Calculated properties

Formula  Symmetry  Theory  Result
Hf-Zr-Pt compound Hf2ZrPt2  P4/mbm, tetragonal  r2SCAN  field gradient Vzz (Hf) 12.5 ×10²¹ V/m²; field gradient's asymmetry (Hf) 0.70; quadrupole coupling size (Hf) 1022 MHz; highest NQR line (Hf) 207 MHz
La-Rh-Au compound LaRhAu  P21/c, monoclinic  r2SCAN  field gradient Vzz (Au) 24.3 ×10²¹ V/m²; field gradient's asymmetry (Au) 0.69; quadrupole coupling size (Au) 322 MHz; highest NQR line (Au) 173 MHz
Ba-Sr-Ca-Pt compound BaSrCa2Pt  P4/mmm, tetragonal  r2SCAN  field gradient Vzz (Ba) -0.96 ×10²¹ V/m²; quadrupole coupling size (Ba) 5.48 MHz; highest NQR line (Ba) 2.74 MHz; field gradient Vzz (Sr) -10.3 ×10²¹ V/m²
Ni8Pt2Sb (nickel platinum antimonide)  C2/m, monoclinic  r2SCAN  field gradient Vzz (Pt) 3.80 ×10²¹ V/m²; field gradient's asymmetry (Pt) 0.67
Ba-Ni-Au compound Ba4NiAu  C2/c, monoclinic  r2SCAN  field gradient Vzz (Au) 7.03 ×10²¹ V/m²; field gradient's asymmetry (Au) 0.44
Ca2Pt2Si  C2/c  r2SCAN  field gradient Vzz (Pt) 37.9 ×10²¹ V/m²; field gradient's asymmetry (Pt) 0.66
AuPO4  C2/c  r2SCAN  field gradient Vzz (Au) -5.58 ×10²¹ V/m²; field gradient's asymmetry (Au) 0.86; quadrupole coupling size (Au) 73.9 MHz; highest NQR line (Au) 41.2 MHz
DyOsB2 (dysprosium osmium boride)  Pnma, orthorhombic  r2SCAN  field gradient Vzz (Os) 16.5 ×10²¹ V/m²; field gradient's asymmetry (Os) 0.74; quadrupole coupling size (Os) 343 MHz; highest NQR line (Os) 186 MHz; field gradient Vzz (B) 0.33 ×10²¹ V/m²
Cr-Pd-Au compound Cr2Pd6Au  Fmmm, orthorhombic  r2SCAN  field gradient Vzz (Au) -8.81 ×10²¹ V/m²; field gradient's asymmetry (Au) 0.11
Y-Pt-Au compound YPtAu  I4mm, tetragonal  r2SCAN  field gradient Vzz (Pt) -15.1 ×10²¹ V/m²; field gradient's asymmetry (Pt) 0.00; field gradient Vzz (Au) -13.9 ×10²¹ V/m²; field gradient's asymmetry (Au) 0.00
La2IrBr (lanthanum iridium bromide)  R-3m, rhombohedral  r2SCAN+rVV10  field gradient Vzz (La) -1.35 ×10²¹ V/m²; quadrupole coupling size (La) 6.70 MHz; highest NQR line (La) 1.44 MHz; field gradient Vzz (Ir) -15.6 ×10²¹ V/m²; field gradient's asymmetry (Ir) 0.00
Hf3Zr3IrBi2  P-62m  r2SCAN  field gradient Vzz (Bi) -2.79 ×10²¹ V/m²; quadrupole coupling size (Bi) 28.5 MHz; highest NQR line (Bi) 4.74 MHz
Mg-Ta-Rh-Ir compound MgTaRhIr  I-4m2, tetragonal  r2SCAN  field gradient Vzz (Ta) -2.71 ×10²¹ V/m²
Th3Ir2Ge4 (thorium iridium germanide)  C2/m, monoclinic  r2SCAN  field gradient Vzz (Ir) 33.4 ×10²¹ V/m²; field gradient's asymmetry (Ir) 0.34; quadrupole coupling size (Ir) 659 MHz; highest NQR line (Ir) 336 MHz
VNiIrGa  I-4m2  r2SCAN  field gradient Vzz (Ir) -3.34 ×10²¹ V/m²; field gradient's asymmetry (Ir) 0.00; quadrupole coupling size (Ir) 65.8 MHz; highest NQR line (Ir) 32.9 MHz
Y-Mg-Au compound YMg5Au2  Immm, orthorhombic  r2SCAN  field gradient Vzz (Au) 14.5 ×10²¹ V/m²; field gradient's asymmetry (Au) 0.08; quadrupole coupling size (Au) 192 MHz; highest NQR line (Au) 96.2 MHz
Zr3Ir2PdZn2Al  Amm2  r2SCAN  field gradient Vzz (Ir) 37.3 ×10²¹ V/m²; field gradient's asymmetry (Ir) 0.15; quadrupole coupling size (Ir) 736 MHz; highest NQR line (Ir) 369 MHz
CaNi3PtB (calcium nickel platinum boride)  P6/mmm, hexagonal  r2SCAN  field gradient Vzz (B) -0.44 ×10²¹ V/m²
La-Zn-Al compound La5Zn2Al  I4/mcm, tetragonal  r2SCAN  field gradient Vzz (Zn) 2.90 ×10²¹ V/m²; field gradient's asymmetry (Zn) 0.17; quadrupole coupling size (Zn) 8.57 MHz; highest NQR line (Zn) 2.56 MHz; field gradient Vzz (Al) 0.08 ×10²¹ V/m²; field gradient's asymmetry (Al) 0.00
KAgHgBr6  P1  r2SCAN+rVV10  field gradient Vzz (Hg) -45.2 ×10²¹ V/m²; field gradient's asymmetry (Hg) 0.32; quadrupole coupling size (Hg) 423 MHz; highest NQR line (Hg) 215 MHz
Pd-Au-Bi compound Pd2AuBi2  P4/mbm, tetragonal  r2SCAN  field gradient Vzz (Au) 18.8 ×10²¹ V/m²; field gradient's asymmetry (Au) 0.00
BaSr4Au2O8 (barium strontium gold oxide)  I4/mmm, tetragonal  r2SCAN  field gradient Vzz (Au) 17.9 ×10²¹ V/m²; field gradient's asymmetry (Au) 0.00; quadrupole coupling size (Au) 237 MHz; highest NQR line (Au) 119 MHz
Y3IrGe3 (yttrium iridium germanide)  C2/m, monoclinic  r2SCAN  field gradient Vzz (Ir) 22.0 ×10²¹ V/m²; field gradient's asymmetry (Ir) 0.36; quadrupole coupling size (Ir) 434 MHz; highest NQR line (Ir) 222 MHz
Ba6InAl  I4/mmm  r2SCAN  field gradient Vzz (In) -3.21 ×10²¹ V/m²; field gradient's asymmetry (In) 0.08; quadrupole coupling size (In) 59.9 MHz; highest NQR line (In) 9.98 MHz; field gradient Vzz (Al) -0.70 ×10²¹ V/m²; field gradient's asymmetry (Al) 0.12